Simulation summary

We ran r2SCAN+SOC on tetragonal W4Cu (I4/m) (remark: doubtful: the average over energy may be far from the value at the Fermi level itself, and can even change the other way) and found that its electronic DOS in a window of about ±0.2 eV centered on the Fermi energy is 0.639 states/eV per atom.
We ran HISS on orthorhombic TaSi2 (Fddd) ([100]–[001] shear strain: +6.75%) and found that its electronic DOS in a window of about ±0.2 eV centered on the Fermi energy is 0.177 states/eV per atom, its strain-induced change in total energy is 34.16 meV per atom and its shearing stress (τ) is 10.99 GPa.
We ran HSE03 on tetragonal LaFeGa5 (P4/mmm) (remark: not the ground state; doubtful) and found that its electronic DOS in a window of about ±0.2 eV centered on the Fermi energy is 0.360 states/eV per atom, its VRH shear modulus G is 56.51 GPa, its Young's modulus E in the Hill approximation is 138.9 GPa, its C11 is 166.4 GPa, its C12 is 36.08 GPa and its C13 is 52.57 GPa.
We ran r2SCAN+rVV10 on orthorhombic V5Pd (Cmmm) (-1.5% uniaxial deformation along [001]) and found that its electronic DOS in a window of about ±0.2 eV centered on the Fermi energy is 0.831 states/eV per atom, its strain-induced change in total energy is 2.071 meV per atom and its tension-positive uniaxial stress is -3.382 GPa.